W(110) (clean surface), surface W atom (bonded to 10 W, and to Si of the adsorbate; level with the adsorbate-free surface's top heavy atom) beside intact adsorbed SiF4, adsorbate coverage of 0.88 per nm²; PBEsol ΔSCF on r²SCAN+rVV10 geometries (remark: its lab check passed, but had no case like this; partly dissociated, with a bond stretched by over 18%; at best metastable, as a reacted form is lower); core-level W 4f7/2 binding energy (from the Fermi level, calibrated to one measured line) 30.92 eV; core-level W 4f7/2 binding-energy shift (relative to the substrate's own line) -0.47 eV